Computed values

rhombohedral In5N2PAs2 (R3m, No. 160) (+2.4% biaxial strain in the (0001) plane) was studied in HSE06, where its computed band gap equals 0.00 eV.
ScBiO4 (P2/c) was studied in HSE06, where its computed band gap equals 2.58 eV.
rhombohedral HgZn4SSe4 (R3m, No. 160) (-0.5% biaxial strain in the (10-10) plane) was studied in WC, where its computed band gap equals 0.29 eV.
Within HSE06, Be2Hg2Zn3Te7 (R3m) is found to have a computed band gap of 1.40 eV.